With r2SCAN+rVV10, we obtain for RbCs2As (space group P6_3/mmc, no. 194) a m* of holes parallel to the (001) plane of 1.9 m_0 and a hole effective mass along c of 1.7 m_0.
Calculations on Ti4MgO8 (space group P1, no. 1) with r2SCAN+U yield an effective mass of holes in the b direction of 1.7 m_0 and a hole mass 14° off [10−1] of 18 m_0.
With DFT (r2SCAN), we obtain for AgKRbF6 (space group Cm, no. 8) an effective mass of holes in the b direction of 14 m_0.
With r2SCAN+U, we obtain for V2AuO6 (space group P-1, no. 2) a hole mass 26° off [11−1] of 7.5 m_0, a hole mass 19° off [011] of 27 m_0 and a hole mass 14° off [1−11] of 36 m_0.
With DFT (r2SCAN), we obtain for BeNa2RbF6 (space group C2/c, no. 15) a hole mass 6° off [101] of 33 m_0.
Calculations on C11H17Cl3O4 (space group P2_1, no. 4) with r2SCAN+rVV10 yield an effective mass of holes in the b direction of 4.6 m_0.
With DFT (r2SCAN), we obtain for TlSeO4 (space group R32) a m* of holes parallel to the (001) plane of 5.1 m_0 and a hole effective mass along c of 7.0 m_0.
With r2SCAN+rVV10, we obtain for CeCs2Se2I2 (space group I4/mmm, no. 139) a m* of holes parallel to the (001) plane of 0.38 m_0.
Calculations on Mn3OF6 (space group P1, no. 1) with r2SCAN+U yield a hole mass 28° off [101] of 5.1 m_0, a hole mass 24° off [10−1] of 13 m_0 and an effective hole mass at 15 degrees from the direction perpendicular to the a–c plane of 16 m_0.
With r2SCAN+U, we obtain for Fr2CuCr4O14·2H2O (space group P-1, no. 2) an effective mass of holes in the b direction of 20 m_0.
Calculations on Y2ZnNiO6 (space group R-3) with r2SCAN+U yield a m* of holes parallel to the (001) plane of 1.9 m_0 and a hole effective mass along c of 1.6 m_0.
With DFT (r2SCAN), we obtain for Cd2CaP2 (space group P-3m1, no. 164) a m* of holes parallel to the (001) plane of 0.45 m_0 and a hole effective mass along c of 0.58 m_0.
With r2SCAN+U, we obtain for CoCu2O3 (space group Pmmn, no. 59) a mh* along a of 0.56 m_0, an effective mass of holes in the b direction of 6.1 m_0 and a hole effective mass along c of 14 m_0.
Calculations on AgLuS2 (space group I4_1/amd, no. 141) with DFT (r2SCAN) yield a m* of holes parallel to the (001) plane of 0.40 m_0 and a hole effective mass along c of 2.9 m_0.
Calculations on Cs3Ce2AgS6 (space group C2/m) with r2SCAN+rVV10 yield a hole effective mass along [10−1] of 0.98 m_0, an effective mass of holes in the b direction of 14 m_0 and a hole mass 8° off [101] of 17 m_0.
With r2SCAN+rVV10, we obtain for TcTl2Br2Cl4 (space group I4/mmm, no. 139) a m* of holes parallel to the (001) plane of 1.5 m_0 and a hole effective mass along c of 19 m_0.
Calculations on K2SiSeS2 (space group C2/m) with r2SCAN+rVV10 yield an effective mass of holes in the b direction of 1.5 m_0, a hole effective mass mh* at 19° from the (001) normal of 1.7 m_0 and a m* of holes at 19° from the a-axis of 7.5 m_0.
Calculations on SrK3Rb3I8 (space group R-3m, no. 166) with r2SCAN+rVV10 yield a m* of holes parallel to the (001) plane of 3.0 m_0 and a hole effective mass along c of 4.1 m_0.
With DFT (r2SCAN), we obtain for ZnLa2BaO5 (space group I4/mcm, no. 140) a m* of holes parallel to the (001) plane of 1.5 m_0 and a hole effective mass along c of 1.4 m_0.
With r2SCAN+rVV10, we obtain for Bi2Mg2Ra (space group P-3m1, no. 164) a m* of holes parallel to the (001) plane of 0.35 m_0 and a hole effective mass along c of 0.69 m_0.
With r2SCAN+rVV10, we obtain for PuLa3Rb3S8 (space group R-3m, no. 166) a m* of holes parallel to the (001) plane of 1.5 m_0 and a hole effective mass along c of 12 m_0.
With r2SCAN+rVV10, we obtain for BeLuCsSe3 (space group Cmcm, no. 63) a mh* along a of 0.23 m_0, a hole effective mass along c of 2.2 m_0 and an effective mass of holes in the b direction of 6.0 m_0.
With DFT (r2SCAN), we obtain for RbCuZnS2 (space group Cmme) a mh* along a of 0.68 m_0, a hole effective mass along c of 4.1 m_0 and an effective mass of holes in the b direction of 4.3 m_0.
With r2SCAN+rVV10, we obtain for C7H6N4O4 (space group P-1, no. 2) a m* of holes at 7° from the a-axis of 1.9 m_0, a valence-band hole effective mass at an angle of 13° to c of 6.5 m_0 and an effective hole mass at 14 degrees from the direction perpendicular to the a–c plane of 20 m_0.
Calculations on C16H12BrN (space group C2, no. 5) with r2SCAN+rVV10 yield a hole mass 3° off [101] of 6.4 m_0, an effective mass of holes in the b direction of 19 m_0 and a valence-band hole effective mass at an angle of 21° to c of 23 m_0.
With DFT (r2SCAN), we obtain for VO2F (space group Cc, no. 9) a hole effective mass along c of 3.6 m_0 and an effective mass of holes in the b direction of 11 m_0.
Calculations on Hg2PBr (space group Pmma, no. 51) with r2SCAN+rVV10 yield an effective mass of holes in the b direction of 0.17 m_0, a mh* along a of 1.6 m_0 and a hole effective mass along c of 28 m_0.
Calculations on RaIn2Po4 (space group I422) with r2SCAN+rVV10 yield a m* of holes parallel to the (001) plane of 1.2 m_0 and a hole effective mass along c of 0.11 m_0.
Calculations on Bi2TbO4Cl (space group P4/mmm, no. 123) with DFT (r2SCAN) yield a m* of holes parallel to the (001) plane of 0.97 m_0 and a hole effective mass along c of 1.4 m_0.
With r2SCAN+U, we obtain for VInLiCl6 (space group P-31c, no. 163) a m* of holes parallel to the (001) plane of 11 m_0 and a hole effective mass along c of 22 m_0.
Calculations on CrPdO4 (space group C2/c, no. 15) with DFT (r2SCAN) yield a hole effective mass along [10−1] of 1.0 m_0, a hole effective mass along [101] of 2.3 m_0 and an effective mass of holes in the b direction of 18 m_0.
Calculations on TcCoO4Cl (space group P-1, no. 2) with r2SCAN+U+rVV10 yield a mh* (5° from b) of 1.3 m_0 and a hole mass 13° off [101] of 12 m_0.